Calculated properties

Within LDA, MgPb3Se2Te2 in R3m is found to have a reciprocal of the direction-averaged inverse hole effective mass of 0.164 m_e. Pb4SbBr5 in C2/m was studied in HSE06, where its mass density equals 5.832 g/cm^3, its mean nearest-neighbour distance equals 3.073 Å, its a-axis length equals 19.90 Å, its cell parameter along the b axis equals 4.533 Å, its cell parameter along the c axis equals 8.977 Å and its interaxial angle β in the conventional cell equals 108.3 °.